Task: estimate the result of a mean-field microkinetic model on rev-vdW-DF2 (worse than guessing on published processes) for thermal ALD of TiSi2 by sequential Ti(CH3)Cl3, then SiHCl3, then H2 exposures on Si/Ti-terminated C54-type TiSi2(131) (axes ordered a < b < c) (doses: 10 Pa for 2 s then 100 Pa for 10 s then 100 Pa for 10 s, with 5 s purges) (remark: this model missed its lab check; growth from the precursor alone may be false; the model has no sink for the precursor's carbon, so any that stays limits growth; some by-products' volatility is assumed; saturation is unsure, as dense layers rebuild the surface; no growth of TiSi2, with solid C favoured; that may be false, as this functional puts deposition too far uphill).
Answer: net Si deposition per ALD cycle at 100 °C 0.010 atoms/nm² and net Ti deposition per ALD cycle at 100 °C 0.00 atoms/nm²

Q: What does a mean-field microkinetic model on r2SCAN+rVV10//rev-vdW-DF2 (worse than guessing on published processes) give for thermal ALD of Ti5Si3 on Si/Ti-terminated Ti5Si3(0001) from Ti(CH3)2Cp2, then SiHCl3, then H2 (doses: 10 Pa for 2 s then 100 Pa for 10 s then 100 Pa for 10 s, with 5 s purges) (remark: this model missed its lab check; the model has no sink for the precursor's carbon, so any that stays limits growth; some by-products' volatility is assumed; saturation is unsure, as dense layers rebuild the surface; etching, with solid SiC favoured; that may be false, as this functional puts deposition too far uphill)?
A: The net Si deposition per ALD cycle at 300 °C is -0.24 atoms/nm² and the net Ti deposition per ALD cycle at 300 °C is -0.40 atoms/nm².

Task: estimate the result of a mean-field microkinetic model on r2SCAN+rVV10//rev-vdW-DF2 (worse than guessing on published processes) for thermal ALD of TaSi2 on Si-terminated TaSi2(10-12) from Ta(CH3)3Cl2, then SiH3Cl (doses: 10 Pa for 2 s then 100 Pa for 10 s, with 5 s purges) (remark: this model missed its lab check; the model has no sink for the precursor's carbon, so any that stays limits growth; saturation is unsure, as dense layers rebuild the surface; no growth of TaSi2, with solid SiC favoured; that may be false, as this functional puts deposition too far uphill).
Answer: net Si deposition per ALD cycle at 200 °C 0.00 atoms/nm², net Ta deposition per ALD cycle at 200 °C 0.00 atoms/nm², net Si deposition per ALD cycle at 400 °C 0.00 atoms/nm² and net Ta deposition per ALD cycle at 400 °C 0.00 atoms/nm²